Simulation summary

| Compound | Space group | Case | Method | Remark | Result |
|---|---|---|---|---|---|
| La4AsS7 | P-4m2 | - | HISS | - | computed band gap Eg 0.00 eV |
| BaCoCu2 intermetallic | R-3m | - | PET-OMat-S (machine-learned potential) | - | E_form 0.17 eV per atom |
| Sc4Ir3 intermetallic | R-3m | - | SevenNet-0 (machine-learned potential) | - | bulk modulus B0 120 GPa |
| Cu4ScInAl2S4Se4 | C2 | +2% biaxial strain parallel to (100), zero out-of-plane strain | HSE06 hybrid DFT | - | computed minimum direct band gap 2.013 eV |
| CaMnAl6 intermetallic | P4/mmm | - | DFT-LDA | doubtful | spin polarisation in the vicinity of the Fermi level -22.92 % |
| L12 TiPd3 | - | biaxial ε∥ = +2.4%, (111) plane | MEAM (force field) | - | minimum optical phonon frequency ω_min at the Γ point (imaginary modes negative) 113.2 cm-1 |
| Ta4CoW5 intermetallic | P4/mmm | - | r²SCAN+rVV10 | - | average DOS within approximately ±0.2 eV of the Fermi level 0.504 states/eV per atom; spin polarisation in the vicinity of the Fermi level 8.56 %; max. atomic spin moment ms 1.799 μB |
| Al6Te7Se | Pm | at p = 2 GPa | BEEF-vdW | doubtful: the average over energy may be far from the value at the Fermi level itself, and can even change the other way | average DOS within approximately ±0.4 eV of the Fermi level 0.199 states/eV per atom |
| yttrium oxytungstate | C2/m | - | r2SCAN meta-GGA | doubtful | average electron effective mass 1.39 m_e |
| nickel gallium selenide Ni5GaSe2 | I4/mmm | biaxial ε∥ = -2%, (001) plane | rVV10 | - | average DOS within approximately ±0.2 eV of the Fermi level 0.530 states/eV per atom; E_strained − E_unstrained 6.417 meV/atom; mean in-plane stress (negative in compression) -3.683 GPa |
| Cu2In3Sb2 | C2/m | - | r2SCAN meta-GGA | - | calculated density 7.598 g/cm^3; mean nearest-neighbour (NN) spacing 2.761 Å; unit-cell parameter a 13.68 Å; unit-cell edge length b 3.289 Å; lattice constant c 6.947 Å; conventional unit-cell parameter β 90.62 degrees |
| K2PbMnV2O8 | P-3m1 | - | HSE06 hybrid DFT | - | E_form -2.20 eV per atom |
| KMg4Bi3 intermetallic | P4/mmm | - | PET-OMat-S (machine-learned potential) | - | average volume per atom 33.0 A^3/atom |
| Ga2SeSTe | Cc | strained +3% in shear between [010] and [001] | DFT (PBEsol) | - | hole effective mass (harmonic mean over directions) 0.420 m_e; optical transition energy (median) 4.689 eV; E_strained − E_unstrained 1.491 meV/atom; τ 0.598 GPa |
| Cd3STe2 | Imm2 | -3% biaxial strain in the (001) plane | DD-RSH-CAM | - | computed minimum direct band gap 1.369 eV |
| Hf7Ga2O6 | C2/m | - | TM | - | average DOS within approximately ±0.4 eV of the Fermi level 0.280 states/eV per atom |
| NaCl-type neptunium monophosphide | - | - | PBEsol+SOC | - | magnetic moment 1.48 μB/atom |
| carbon diselenide | Pa-3 | at p = 0.5 GPa | HSEsol | - | computed minimum direct band gap 3.116 eV; hole effective mass (harmonic mean over directions) 0.970 m_e |
| H4PbAsCl3 | R3 | - | r2SCAN meta-GGA | - | E_form -0.54 eV per atom |
| lead cadmium zinc selenide Pb2Cd2ZnSe5 | Cm | - | HSE06 hybrid DFT | - | average volume per atom 30.9 A^3/atom |
| AcCd2BiO6 | R3 | -3.6% biaxial strain in the (0001) plane | DFT (PBEsol) | - | E_strained − E_unstrained 26.28 meV/atom; mean in-plane stress (negative in compression) -7.608 GPa |
| Ti3VMoC5 | Cm | - | DFT (PBEsol) | - | average volume per atom 9.7 A^3/atom |
| 2H-zinc selenide | - | uniaxial strain ε = -3% along [11-20] | PET-MAD-S 1.6 (machine-learned potential) | - | E_strained − E_unstrained 5.413 meV/atom; uniaxial stress σ (positive in tension) -2.535 GPa |
| Cs2Cd2PBi | P4mm | - | HSE06 hybrid DFT | - | E_form -0.35 eV per atom |
| C49 hafnium digermanide | - | uniaxial [100] strain of +3%, laterally clamped | r2SCAN meta-GGA | - | average DOS within approximately ±0.2 eV of the Fermi level 0.273 states/eV per atom; E_strained − E_unstrained 9.685 meV/atom; uniaxial stress σ (positive in tension) 5.944 GPa |
| copper indium germanide Cu6InGe | P4/mmm | - | r2SCAN meta-GGA | - | E_form 0.03 eV per atom |
| SnZnSSe | P3m1 | +3% biaxial strain in the (0001) plane, other dimensions held | LAK | - | average electron effective mass 0.18 m_e |
| YPd5Al4 intermetallic | P4/mmm | uniaxial strain ε = +1.5% along [100] | HSE06 hybrid DFT | doubtful | average DOS within approximately ±0.2 eV of the Fermi level 0.315 states/eV per atom |
| RuRh4Ni5 intermetallic | P3m1 | biaxial ε∥ = +2.25%, (0001) plane | r²SCAN-L | doubtful | magnetic moment 0.40 μB/atom |
| La4SnSiGe4 | P4/m | - | optPBE-vdW | - | average volume per atom 26.1 A^3/atom |
| SrMoTeO6 | P312 | - | SevenNet-0 (machine-learned potential) | - | average volume per atom 15.0 A^3/atom |
| Hf2CSe | P63/mmc | biaxial ε∥ = +2.4%, (0001) plane | SCAN | - | average DOS within approximately ±0.2 eV of the Fermi level 0.170 states/eV per atom; E_strained − E_unstrained 19.04 meV/atom; mean in-plane stress (negative in compression) 7.913 GPa |